{"compound": "gas-phase ion-pair formation e⁻ + SnMe3Br → SnMe3⁺ + Br⁻ + e⁻", "method": "ωB97M-V//ωB97X-D3(BJ)", "remark": "not checked against measurements", "thermochemical threshold at 0 K [eV]": 6.72}